DFT results

Calculations on TiHfGaAl intermetallic (Pmmm) with WC yield an electronic density of states near the Fermi level (within about 0.2 eV) of 0.736 states/eV per atom and an average vF of 4.325 10⁵ m/s. Calculations on Ta5Pd2 (I4/mmm) (+0.8% biaxial strain in the (001) plane) with LAK yield an electronic density of states near the Fermi level (within about 0.2 eV) of 0.807 states/eV per atom. Calculations on BeCdPb₂Bi₄ intermetallic (I4̄) with SG4 yield an electronic density of states near the Fermi level (within about 0.2 eV) of 0.252 states/eV per atom. With r2SCAN+rVV10, we obtain for perovskite LiNiH₃ an electronic density of states near the Fermi level (within about 0.2 eV) of 0.139 states/eV per atom. With HSE06 hybrid DFT, we obtain for TaHfMo2P4 (Pmm2) an electronic density of states near the Fermi level (within about 0.2 eV) of 0.258 states/eV per atom, a G_VRH of 135.2 GPa, a modulus of elasticity (Hill average) of 332.9 GPa, a Poisson's ratio νH in the Hill approximation of 0.232, a longitudinal sound speed in the polycrystalline material of 6.510 km/s and a transverse sound velocity vt of the polycrystalline aggregate of 3.848 km/s. With DFT-LDA, we obtain for barium lanthanum copper oxide (BaLaCuO₄) (I4mm) ((001) in-plane biaxial strain of +2%) an electronic density of states near the Fermi level (within about 0.2 eV) of 0.246 states/eV per atom. With r2SCAN meta-GGA, we obtain for titanium tantalum molybdenum carbide (Ti₂TaMoC₄) (P2/m) an electronic density of states near the Fermi level (within about 0.2 eV) of 0.351 states/eV per atom. Calculations on Hf₂Ta₃Pt intermetallic (R3̄m) with DFT (PBEsol) yield an electronic density of states near the Fermi level (within about 0.2 eV) of 0.695 states/eV per atom, a G_VRH of 81.21 GPa, a modulus of elasticity (Hill average) of 213.3 GPa, a C11 of 289.8 GPa, a C12 of 117.9 GPa and a C13 of 146.4 GPa. Calculations on scandium silver silicide (ScAg₂Si₂) (I4/mmm) (lattice fixed to that of EuAg₂Si₂) with DFT (PBEsol) yield an electronic density of states near the Fermi level (within about 0.2 eV) of 0.294 states/eV per atom. With DFT (PBEsol), we obtain for TiRhCo₂ intermetallic (I4/mmm) (at a pressure of 4.5 GPa) an electronic density of states near the Fermi level (within about 0.2 eV) of 1.155 states/eV per atom and an average vF of 2.310 10⁵ m/s. Calculations on tantalum cobalt germanide (TaCoGe) (P6₃mc) with optB86b-vdW (remark: doubtful: the average over energy may be far from the value at the Fermi level itself, and can even change the other way) yield an electronic density of states near the Fermi level (within about 0.2 eV) of 0.279 states/eV per atom. With r2SCAN meta-GGA, we obtain for Ti₂Rh intermetallic (I4/mmm) (remark: doubtful: the average over energy may be far from the value at the Fermi level itself, and can even change the other way) an electronic density of states near the Fermi level (within about 0.2 eV) of 0.433 states/eV per atom. Calculations on HfTiB4 (Pmmm) with r2SCAN meta-GGA yield an electronic density of states near the Fermi level (within about 0.2 eV) of 0.115 states/eV per atom, a free-carrier plasma energy averaged over all directions of 4.021 eV and a bulk resistivity × MFP, directional mean of 23.07 10⁻¹⁶ Ω m². Calculations on Zr4InSiC2 (P-6m2) with DFT-LDA yield an electronic density of states near the Fermi level (within about 0.2 eV) of 0.354 states/eV per atom. Calculations on lanthanum rhodium germanide (La₂Rh₃Ge) (R3̄m) with DFT (PBEsol) yield an electronic density of states near the Fermi level (within about 0.2 eV) of 0.515 states/eV per atom, a G_VRH of 36.52 GPa, a modulus of elasticity (Hill average) of 100.6 GPa, a C11 of 217.4 GPa, a C12 of 73.20 GPa and a C13 of 101.3 GPa. Calculations on BaCuZn₂ intermetallic (R3m) with PBEsol+SOC yield an electronic density of states near the Fermi level (within about 0.2 eV) of 0.598 states/eV per atom and an average vF of 5.264 10⁵ m/s. With LAK, we obtain for Ti₄Ga₂CN (P3̄m1) (remark: doubtful: the average over energy may be far from the value at the Fermi level itself, and can even change the other way) an electronic density of states near the Fermi level (within about 0.2 eV) of 0.406 states/eV per atom. Calculations on CuSnBi intermetallic (P6₃mc) (at a pressure of 2 GPa) with r2SCAN-L yield an electronic density of states near the Fermi level (within about 0.2 eV) of 0.418 states/eV per atom. With OFR2, we obtain for titanium platinum phosphide (TiPt₅P) (P4/mmm) an electronic density of states near the Fermi level (within about 0.2 eV) of 0.576 states/eV per atom. Calculations on AuCd₄ intermetallic (I4/mmm) with SCAN+rVV10 yield an electronic density of states near the Fermi level (within about 0.2 eV) of 0.260 states/eV per atom. Calculations on ordered CdSe₀.₆Te₀.₄ (C2/m) with DFT (PBEsol) yield an electronic density of states near the Fermi level (within about 0.2 eV) of 0.237 states/eV per atom. Calculations on lanthanum platinum germanide (LaPt₂Ge₂) (I4/mmm) with AM05 yield an electronic density of states near the Fermi level (within about 0.2 eV) of 0.618 states/eV per atom. With r2SCAN+SOC, we obtain for ScZrAl₄ intermetallic (F4̄3m) an electronic density of states near the Fermi level (within about 0.2 eV) of 0.361 states/eV per atom. With GFN1-xTB (tight binding), we obtain for ordered Sn₀.₁₂₅Ge₀.₆₂₅Si₀.₂₅ (Cmm2) ((001) in-plane biaxial strain of +3%) an electronic density of states near the Fermi level (within about 0.2 eV) of 0.052 states/eV per atom, a strain energy of 13.15 meV/atom and a mean in-plane stress σ∥ (positive = tensile) of 2.764 GPa. Calculations on TiPt₂Se₄Te₂ (P3̄m1) (uniaxially strained by +2% along [112̄0]) with r2SCAN+D3(BJ) yield an electronic density of states near the Fermi level (within about 0.2 eV) of 0.305 states/eV per atom, a spin polarization around the Fermi energy of 65.34 %, a max. atomic spin moment ms of 0.293 Bohr magnetons, a strain energy of 3.019 meV/atom and a uniaxial stress (+ tensile, − compressive) of 2.079 GPa. With HSE06 hybrid DFT, we obtain for ordered Ba₂Sb₀.₅As₀.₅ (P4/mmm) an electronic density of states near the Fermi level (within about 0.2 eV) of 0.466 states/eV per atom, a G_VRH of 11.91 GPa, a modulus of elasticity (Hill average) of 31.08 GPa, a C11 of 41.65 GPa, a C12 of 24.14 GPa and a C13 of 13.89 GPa. With optB88-vdW, we obtain for Al₂Y intermetallic (I4/mmm) (lattice fixed to that of Mg₂Y) an electronic density of states near the Fermi level (within about 0.2 eV) of 0.923 states/eV per atom and an average vF of 4.898 10⁵ m/s. With r2SCAN+rVV10, we obtain for Ta₆RuCo intermetallic (Pm3̄) an electronic density of states near the Fermi level (within about 0.2 eV) of 0.620 states/eV per atom. With TPSS, we obtain for titanium iridium phosphide (TiIr₅P) (P4/mmm) (lattice fixed to that of TiPt₅P) an electronic density of states near the Fermi level (within about 0.2 eV) of 0.564 states/eV per atom. Calculations on Nb2RuAg (P4/mmm) (on the lattice of Nb2RuNi) with DFT (PBEsol) yield an electronic density of states near the Fermi level (within about 0.2 eV) of 0.733 states/eV per atom and an average vF of 5.351 10⁵ m/s. With SCAN, we obtain for magnesium yttrium silicide (Mg₂YSi₂) (P4/mmm) ((001) in-plane biaxial strain of -1.6%) an electronic density of states near the Fermi level (within about 0.2 eV) of 0.331 states/eV per atom. Calculations on Ta4W2Ti3 (P-3m1) (on the lattice of Ta4W2Mo3) with WC yield an electronic density of states near the Fermi level (within about 0.2 eV) of 1.415 states/eV per atom.